DFT results

With evGW0@r2SCAN, we obtain for In2CaBaAsP [C2/m] a computed band gap of 0.62 eV.
Calculations on the cesium strontium cadmium chloride Cs2SrCdCl6 [Fm-3m] (+1.6% (110) biaxial strain) with DD-PBE0 yield a computed band gap of 7.31 eV.
Calculations on GeSi3 [R-3m] with r2SCANh yield a computed band gap of 1.18 eV.
Calculations on CdMgSi2P4 [I-4] with PBEsol+D3(BJ) yield a computed band gap of 1.27 eV.